DFT results

At the r²SCAN level, hexagonal La<sub>3</sub>CoIn (space group #194) (remark: metallic, and in good metals electrons carry most of the heat) shows a bulk modulus divided by modulus of rigidity of 2.00, a P-wave velocity V<sub>P</sub> of 3.21 km/s, a transverse wave speed c<sub>T</sub> of 1.76 km/s, a mean acoustic wave velocity of 1.96 km/s, a T<sub>D</sub> of 191 K and a κ<sub>min</sub> of 0.40 W/m·K.